First-principles data

Task: estimate the LAK on r2SCAN geometries result for an In atom (with a share of the trapped electrons; neighbours O at 2.16, 2.16, 2.32 and 2.52 Å; nearest metal Ga at 2.70 Å; 1.8 Å from the defect) at an O vacancy (charge 0; the missing O was bonded to 2 In and 1 Ga; nearest metals Ga at 1.6 Å, In at 1.8 Å, In at 2.4 Å, Ga at 3.4 Å and In at 3.6 Å) in amorphous InGaZnO4 with a low mass density of 4.75 g cm⁻³ (remark: such values missed their lab check, which had only other elements; a learned potential made the glass).
Answer: ¹¹⁵In quadrupolar coupling constant C_Q 234 MHz and EFG asymmetry parameter η 0.41